Calculated properties

Crystal & Space group & System & Theory & Remark & Solution energy at the highest saddle point, relative to bulk Ta [eV] \\
\hline
HfB2 & P6/mmm & Ta migration by the interstitial mechanism & RPBE on r2SCAN geometries & not checked against measurements; may not be converged with the cell's size; a lower path may be missing & 15.59 \\